DFT results

GGA-PBEsol run on CsRbNaYCl6 (F-43m, cubic), under biaxial strain of -0.8% in the (001) plane finished: atomic volume = 29.5 Å³ per atom
GGA-PBEsol run on CaRhCoP2 (I-4m2, tetragonal), external pressure of 8 GPa finished: atomic volume = 13.7 Å³ per atom
GGA-PBEsol run on Nb2RuIrO8 (Imm2), +1% biaxial strain in the (001) plane finished: atomic volume = 11.2 Å³ per atom
HSE06 hybrid DFT run on Pd8Ga2Bi (C2/m, monoclinic), cell parameters taken from Pd8Si2Bi finished: density of states N(E) averaged over approximately EF ± 0.4 eV = 0.304 states/eV per atom
GGA-PBEsol run on Sc4Sb2AsP (P-3m1) finished: atomic volume = 21.7 Å³ per atom
r2SCAN+rVV10 run on AgSnGaF6 (P3), -1.5% biaxial strain in the (0001) plane finished: elastic strain energy = 2.823 meV per atom, mean in-plane normal stress in the tension-positive convention = -1.883 GPa
GGA-PBEsol run on Hg5S2Te3 (I-4m2) finished: frequency of the lowest Γ-point optical mode (negative values denote imaginary frequencies) = 12.66 1/cm
HSE06 hybrid DFT run on CaO2 (C2/c) (remark: doubtful) finished: harmonic mean of the directional hole effective masses = 2.299 m_0